Calculated properties

At the DFT-r2SCAN level, an In atom (bonded to 6 O; 3.14 Å from the defect) at interstitial H (charge -1; as a hydroxyl; nearest metals In at 2.4 Å, In at 2.5 Å, Ga at 2.9 Å, Ga at 2.9 Å and In at 3.1 Å) in amorphous In-Ga-Zn oxide (In:Ga:Zn = 4:2:3) (remark: such values missed their lab check, which had only other elements; a learned potential made the glass; it may ionize in a larger cell; metals trap two of the electrons, and in HSE06 such forms are almost never as stable as charge +1; includes a lasting rearrangement of the glass) shows a quadrupole coupling constant C_Q of ¹¹⁵In of -50 MHz and a η (EFG) of 0.70.

According to r2SCAN with semicore states, an In atom (bonded to 5 O at 2.09 to 2.20 Å) in reduced-density amorphous InGaZnO₄ (ρ = 5.24 g cm⁻³) (defect-free, quenched sample 5) (remark: such values missed their lab check, which had only other elements; a learned potential made the glass) has a quadrupole coupling constant C_Q of ¹¹⁵In of -246 MHz.

According to DFT-r2SCAN, an In atom (with a share of the trapped electrons; neighbours O at 2.08, 2.11, 2.21 and 2.27 Å; nearest metal In at 3.03 Å; 2.26 Å from the defect) at an O vacancy holding one H (charge -1; as H on metal; the missing O was bonded to 2 In and 1 Ga; nearest metals In at 1.9 Å, Ga at 2.1 Å, In at 2.3 Å, Zn at 2.7 Å and Zn at 3.2 Å) in non-crystalline In–Ga–Zn oxide with [In]:[Ga]:[Zn] = 2:1:1 (remark: such values missed their lab check, which had only other elements; a learned potential made the glass; it may ionize in a larger cell; metals trap two of the electrons, and in HSE06 such forms are almost never as stable as charge +1) has a quadrupole coupling constant C_Q of ¹¹⁵In of 201 MHz and a η (EFG) of 0.13.

At the HSE06 on r2SCAN geometries level, an In atom (bonded to 6 O; 2.89 Å from the defect) at interstitial H (charge -1; as H on metal; nearest metals Zn at 1.6 Å, In at 1.9 Å, Ga at 2.8 Å, In at 2.9 Å and In at 2.9 Å) in non-crystalline In–Ga–Zn oxide with [In]:[Ga]:[Zn] = 1:2:1 (remark: such values missed their lab check, which had only other elements; a learned potential made the glass; usually not the lowest form at this charge) shows a quadrupole coupling constant C_Q of ¹¹⁵In of 305 MHz.

At the DFT-r2SCAN level, an In atom (bonded to 6 O; to 7 O without the defect; 3.26 Å from the defect) at interstitial H (charge +1; as a hydroxyl; nearest metals Ga at 2.3 Å, Ga at 2.5 Å, Zn at 2.7 Å, Ga at 3.3 Å and In at 3.3 Å) in amorphous In-Ga-Zn oxide (In:Ga:Zn = 2:1:2) (remark: such values missed their lab check, which had only other elements; a learned potential made the glass; includes a lasting rearrangement of the glass; the sign means little, as η is near 1) shows a quadrupole coupling constant C_Q of ¹¹⁵In of 132 MHz and a η (EFG) of 0.95.

At the DFT-r2SCAN level, an In atom (bonded to 5 O; 3.52 Å from the defect) at interstitial H (charge +1; as a hydroxyl; nearest metals In at 2.6 Å, In at 2.6 Å, In at 2.7 Å, Ga at 2.8 Å and Ga at 2.9 Å) in non-crystalline In–Ga–Zn oxide with [In]:[Ga]:[Zn] = 3:1:2 (remark: such values missed their lab check, which had only other elements; a learned potential made the glass) shows a quadrupole coupling constant C_Q of ¹¹⁵In of 340 MHz and a η (EFG) of 0.49.

According to DFT-r2SCAN, an In atom (bonded to 4 O at 2.02 to 2.12 Å) in non-crystalline In–Ga–Zn oxide with [In]:[Ga]:[Zn] = 2:2:1 (defect-free, quenched sample 3) (remark: such values missed their lab check, which had only other elements; a learned potential made the glass) has a quadrupole coupling constant C_Q of ¹¹⁵In of 349 MHz and a η (EFG) of 0.77.

At the DFT-r2SCAN level, an In atom (bonded to 5 O; 2.85 Å from the defect) at an O vacancy holding two H (charge +2; as one H on metal and a hydroxyl; the missing O was bonded to 4 In; nearest metals In at 2.0 Å, In at 2.1 Å, In at 2.7 Å, In at 2.8 Å and In at 3.8 Å) in amorphous In2O3 (remark: such values missed their lab check, which had only other elements; a learned potential made the glass) shows a quadrupole coupling constant C_Q of ¹¹⁵In of 277 MHz and a η (EFG) of 0.69.

According to r2SCAN with semicore states, an In atom (bonded to 6 O at 2.13 to 2.25 Å) in non-crystalline In–Ga–Zn oxide with [In]:[Ga]:[Zn] = 3:2:1 (defect-free, quenched sample 1) (remark: such values missed their lab check, which had only other elements; a learned potential made the glass) has a quadrupole coupling constant C_Q of ¹¹⁵In of 111 MHz.

At the HSE06 on r2SCAN geometries level, an In atom (bonded to 5 O; to 6 O without the defect; 2.45 Å from the defect) at an O vacancy (charge +2; the missing O was bonded to 2 In and 2 Ga; nearest metals Ga at 2.2 Å, In at 2.3 Å, In at 2.5 Å, Ga at 2.8 Å and Zn at 3.3 Å) in amorphous In-Ga-Zn oxide (In:Ga:Zn = 4:1:1) (remark: such values missed their lab check, which had only other elements; a learned potential made the glass; includes a lasting rearrangement of the glass) shows a quadrupole coupling constant C_Q of ¹¹⁵In of 247 MHz.

According to DFT-r2SCAN, an In atom (bonded to 6 O; 3.38 Å from the defect) at interstitial H (charge -1; as a hydroxyl; nearest metals In at 2.4 Å, In at 2.5 Å, In at 2.9 Å, Ga at 2.9 Å and Ga at 3.3 Å) in non-crystalline In–Ga–Zn oxide with [In]:[Ga]:[Zn] = 3:1:1 (remark: such values missed their lab check, which had only other elements; a learned potential made the glass; metals trap two of the electrons, and in HSE06 such forms are almost never as stable as charge +1) has a quadrupole coupling constant C_Q of ¹¹⁵In of 182 MHz and a η (EFG) of 0.67.